## Np(P$_{2}$S$_{6}$)$_{2}$ (space group I4$_{1}$/a, no. 88)
r²SCAN results
distance between the nearest phosphorus and sulfur atoms: 1.99 Å
distance between the nearest neptunium and sulfur atoms: 2.82 Å

## pyrite-type NiP$_{2}$, electrons in the conduction band
r²SCAN+SOC results
remark: The undoped crystal's own electrons and holes change the coefficient by 10 μV/K or more up to 10²⁰ per cm³ at 300 K, up to 10²¹ at 600 K and up to 10²¹ at 900 K, and the second set's often at heavier doping and lower temperature too. Those values, of which some even have their sign reversed, hang on the overlap, and on giving electrons and holes the same relaxation time. r2SCAN can close a real gap. HSE06 gives these bands no gap
thermoelectric power at room temperature and a carrier density of 1e+18 cm⁻³: 85 μV K⁻¹
thermoelectric power at room temperature and a carrier density of 1e+19 cm⁻³: 82 μV K⁻¹
thermoelectric power at room temperature and a carrier density of 1e+20 cm⁻³: 39 μV K⁻¹
thermoelectric power at room temperature and a carrier density of 1e+21 cm⁻³: -58 μV K⁻¹

## AgIn(SeO$_{4}$)$_{2}$ (space group C2/m, no. 12), 300 K
r²SCAN results
phononic part of the thermal conductivity for heat flow along the crystallographic a axis: 0.94 W m-1 K-1
κ$_{L}$,b: 1.7 W m-1 K-1
c-axis phonon thermal conductivity k$_{ph}$: 0.79 W m-1 K-1

## Ba$_{3}$Sc$_{2}$O$_{5}$S (space group P4/mmm, no. 123)
r²SCAN results
maximum phonon frequency: 772 cm⁻¹
highest zone-center longitudinal optical phonon frequency: 772 cm⁻¹
mean vibrational frequency: 258 cm⁻¹
T$_{D}$ derived from the average phonon frequency: 496 K
width of the widest forbidden frequency range between phonon bands: 46 cm⁻¹
zero-point energy correction: 48.1 meV per atom

## FeSc$_{2}$TiO$_{6}$ (iron scandium titanium oxide) (space group P1, no. 1)
r²SCAN+U and HSE06 results
remark: signs depend on the cell's orientation
e$_{21}$ component of the piezoelectric stress tensor: 0.26 C/m2
e$_{22}$ component of the piezoelectric stress tensor: -0.35 C/m2
e$_{23}$ component of the piezoelectric stress tensor: 0.07 C/m2
e$_{24}$ component of the piezoelectric stress tensor: -0.04 C/m2
e$_{25}$ component of the piezoelectric stress tensor: 0.02 C/m2
e$_{26}$ component of the piezoelectric stress tensor: 0.04 C/m2

## Ba$_{2}$Co(BO$_{3}$)$_{2}$ (space group C2/m, no. 12)
r²SCAN+U results
maximum phonon frequency: 1325 cm⁻¹
highest zone-center longitudinal optical phonon frequency: 1325 cm⁻¹
mean vibrational frequency: 441 cm⁻¹
T$_{D}$ derived from the average phonon frequency: 846 K
width of the widest forbidden frequency range between phonon bands: 221 cm⁻¹
zero-point energy correction: 82.0 meV per atom

## Ca$_{7}$H$_{12}$Cl$_{2}$ (space group P$\bar{6}$, no. 174), 300 K
r²SCAN results
lattice thermal conductivity κ$_{L}$: 7.3 W m-1 K-1
isotopically pure lattice thermal conductivity: 7.7 W m-1 K-1
polycrystalline lattice thermal conductivity (100 nm grain size): 5.3 W m-1 K-1
phonon thermal diffusivity: 4.1 mm²/s
isochoric volumetric heat capacity: 1.77 MJ/(m³ K)
heat-capacity-weighted anharmonic linewidth-to-frequency ratio in percent: 1.7

## rhombohedral perovskite BiAlO$_{3}$
r²SCAN results
calculated E$_{g}$ (nonpolar reference): 2.98 eV

## YCu$_{2}$InO$_{4}$ (yttrium copper indium oxide) (space group P$\bar{3}$m1, no. 164)
r²SCAN results
√⟨u²⟩ per Cartesian component for Y at 298 K: 0.089 Å
√⟨u²⟩ per Cartesian component for Cu at 298 K: 0.113 Å
√⟨u²⟩ per Cartesian component for In at 298 K: 0.077 Å
√⟨u²⟩ per Cartesian component for O at 298 K: 0.084 Å

## pyrite-type PtP$_{2}$ (space group Pa$\bar{3}$, no. 205)
r²SCAN results
phonon free energy F$_{ph}$(50 K): 56 meV per atom
phonon free energy F$_{ph}$(100 K): 55 meV per atom
phonon free energy F$_{ph}$(200 K): 45 meV per atom
phonon free energy F$_{ph}$(298 K): 28 meV per atom
phonon free energy F$_{ph}$(600 K): -64 meV per atom
phonon free energy F$_{ph}$(1000 K): -244 meV per atom

## SnSe$_{2}$ (tin selenide) (space group Fd$\bar{3}$m, no. 227), electrons in the conduction band
r²SCAN+SOC results
remark: The undoped crystal's own electrons and holes change the coefficient by 10 μV/K or more up to 10¹⁸ per cm³ at 600 K and up to 10¹⁹ at 900 K, and the second set's often at heavier doping and lower temperature too. Those values hang on the gap, and on giving electrons and holes the same relaxation time. r2SCAN usually makes a gap too narrow. HSE06 gives these bands a gap of 0.92 eV
thermoelectric power at 600 K and a carrier density of 1e+18 cm⁻³: -374 μV K⁻¹
thermoelectric power at 600 K and a carrier density of 1e+19 cm⁻³: -351 μV K⁻¹
thermoelectric power at 600 K and a carrier density of 1e+20 cm⁻³: -170 μV K⁻¹
thermoelectric power at 600 K and a carrier density of 1e+21 cm⁻³: -48 μV K⁻¹

## Cu$_{2}$MgO$_{4}$ (copper magnesium oxide) (space group I4$_{1}$/a, no. 88), electrons in the conduction band
r²SCAN+SOC results
remark: The undoped crystal's own electrons and holes change the coefficient by 10 μV/K or more up to 10¹⁹ per cm³ at 900 K, and the second set's often at heavier doping and lower temperature too. Those values hang on the gap, and on giving electrons and holes the same relaxation time. r2SCAN usually makes a gap too narrow
thermoelectric power at 900 K and a carrier density of 1e+18 cm⁻³: -412 μV K⁻¹
thermoelectric power at 900 K and a carrier density of 1e+19 cm⁻³: -485 μV K⁻¹
thermoelectric power at 900 K and a carrier density of 1e+20 cm⁻³: -328 μV K⁻¹
thermoelectric power at 900 K and a carrier density of 1e+21 cm⁻³: -143 μV K⁻¹

## Pt2RhSn (space group P4/mmm)
r²SCAN results
bulk resistivity at room temperature: 45 μΩ-cm

## W2SeS3 (space group Pm)
r²SCAN and r²SCAN+rVV10 results
electronic part of the relative permittivity (ε$_{el}$): 11.0
ionic part of the relative permittivity: 0.05
index of refraction: 3.31
Δn: 1.302
reflectance in the transparent region below the gap: 0.288
α$_{e}$: 20.7 Å³ per formula unit

## ZnSiAsP (space group Cc, no. 9), 600 K
r²SCAN results
frequency at 50% cumulative lattice thermal conductivity: 48 cm⁻¹
frequency at 90% cumulative lattice thermal conductivity: 107 cm⁻¹

## CdSeO$_{4}$·H$_{2}$O (space group P2$_{1}$/c, no. 14)
r²SCAN results
r.m.s. amplitude of vibration of selenium parallel to the a axis at 298 K: 0.101 Å
b-axis RMS displacement of Se at 298 K: 0.094 Å
root mean square atomic displacement (Se, ∥ c, 298 K): 0.115 Å
r.m.s. amplitude of vibration of oxygen parallel to the a axis at 298 K: 0.129 Å
b-axis RMS displacement of O at 298 K: 0.128 Å
root mean square atomic displacement (O, ∥ c, 298 K): 0.142 Å

## SrAl$_{2}$H$_{2}$ (strontium aluminum hydride) (space group P$\bar{3}$m1, no. 164), holes
r²SCAN+SOC results
remark: The undoped crystal's own electrons and holes change the coefficient by 10 μV/K or more up to 10²⁰ per cm³ at 300 K, up to 10²⁰ at 600 K and up to 10²⁰ at 900 K, and the second set's often at heavier doping and lower temperature too. Those values, of which some even have their sign reversed, hang on the overlap, and on giving electrons and holes the same relaxation time. r2SCAN can close a real gap. HSE06 gives these bands no gap
thermoelectric power at 900 K and a carrier density of 1e+18 cm⁻³: -32 μV K⁻¹
thermoelectric power at 900 K and a carrier density of 1e+19 cm⁻³: -31 μV K⁻¹
thermoelectric power at 900 K and a carrier density of 1e+20 cm⁻³: -20 μV K⁻¹
thermoelectric power at 900 K and a carrier density of 1e+21 cm⁻³: 49 μV K⁻¹

## CaSnO$_{2}$S (space group P4mm, no. 99)
r²SCAN results
√⟨u²⟩ per Cartesian component for Ca at 0 K: 0.048 Å
√⟨u²⟩ per Cartesian component for Sn at 0 K: 0.032 Å
√⟨u²⟩ per Cartesian component for O at 0 K: 0.055 Å
√⟨u²⟩ per Cartesian component for S at 0 K: 0.053 Å

## HgS (mercury sulfide) (space group P6$_{3}$/m, no. 176), electrons in the conduction band
r²SCAN+SOC results
remark: The undoped crystal's own electrons and holes change the coefficient by 10 μV/K or more up to 10¹⁸ per cm³ at 300 K, up to 10¹⁹ at 600 K and up to 10¹⁹ at 900 K, and the second set's often at heavier doping and lower temperature too. Those values hang on the gap, and on giving electrons and holes the same relaxation time. r2SCAN usually makes a gap too narrow. HSE06 gives these bands a gap of 0.67 eV
peak thermoelectric power factor per relaxation time at room temperature: 1.1 ×10¹⁰ W/(m K² s)
peak thermoelectric power factor per relaxation time at 600 K: 2.9 ×10¹⁰ W/(m K² s)
peak thermoelectric power factor per relaxation time at 900 K: 5.5 ×10¹⁰ W/(m K² s)

## spinel MnRh$_{2}$O$_{4}$, 300 K
r²SCAN+U results
lattice thermal conductivity κ$_{L}$: 45 W m-1 K-1
isotopically pure lattice thermal conductivity: 45 W m-1 K-1
polycrystalline lattice thermal conductivity (100 nm grain size): 19 W m-1 K-1
phonon thermal diffusivity: 17 mm²/s
isochoric volumetric heat capacity: 2.71 MJ/(m³ K)
heat-capacity-weighted anharmonic linewidth-to-frequency ratio in percent: 0.33

## Nb$_{2}$Be$_{17}$ intermetallic (space group R$\bar{3}$m, no. 166), electrons in the conduction band
r²SCAN+SOC results
remark: The undoped crystal's own electrons and holes change the coefficient by 10 μV/K or more up to 10²¹ per cm³ at 300 K, up to 10²¹ at 600 K and up to 10²¹ at 900 K, and the second set's often at heavier doping and lower temperature too. Those values, of which some even have their sign reversed, hang on the overlap, and on giving electrons and holes the same relaxation time
thermoelectric power at room temperature and a carrier density of 1e+18 cm⁻³: 4 μV K⁻¹
thermoelectric power at room temperature and a carrier density of 1e+19 cm⁻³: 4 μV K⁻¹
thermoelectric power at room temperature and a carrier density of 1e+20 cm⁻³: 5 μV K⁻¹
thermoelectric power at room temperature and a carrier density of 1e+21 cm⁻³: 8 μV K⁻¹

## CrPSe$_{3}$S (space group C2/m, no. 12), 300 K
r²SCAN+rVV10 results
lattice thermal conductivity κ$_{L}$: 5.2 W m-1 K-1
isotopically pure lattice thermal conductivity: 5.3 W m-1 K-1
polycrystalline lattice thermal conductivity (100 nm grain size): 2.8 W m-1 K-1
phonon thermal diffusivity: 3.1 mm²/s
isochoric volumetric heat capacity: 1.65 MJ/(m³ K)
heat-capacity-weighted anharmonic linewidth-to-frequency ratio in percent: 0.78

## InAlS3 (space group Cmc21), electrons
HSE06+SOC results
thermoelectric power at room temperature and a carrier density of 1e+18 cm⁻³: -356 μV K⁻¹
thermoelectric power at room temperature and a carrier density of 1e+19 cm⁻³: -171 μV K⁻¹
thermoelectric power at room temperature and a carrier density of 1e+20 cm⁻³: -57 μV K⁻¹
thermoelectric power at room temperature and a carrier density of 1e+21 cm⁻³: -57 μV K⁻¹

## IrSF (space group P3m1)
r²SCAN+SOC results
remark: The undoped crystal's own electrons and holes change the coefficient by 10 μV/K or more up to 10¹⁸ per cm³ at 900 K, and the second set's often at heavier doping and lower temperature too. Those values hang on the gap, and on giving electrons and holes the same relaxation time. r2SCAN usually makes a gap too narrow. HSE06 gives these bands a gap of 1.90 eV
undoped conductivity σ along lattice vector a divided by scattering time τ at 600 K: 0.00011 ×10¹⁸ per Ω m s
undoped conductivity σ along lattice vector a divided by scattering time τ at 900 K: 0.0090 ×10¹⁸ per Ω m s
σ$_{c}$/τ (undoped, 600 K): 0.00021 ×10¹⁸ per Ω m s
σ$_{c}$/τ (undoped, 900 K): 0.014 ×10¹⁸ per Ω m s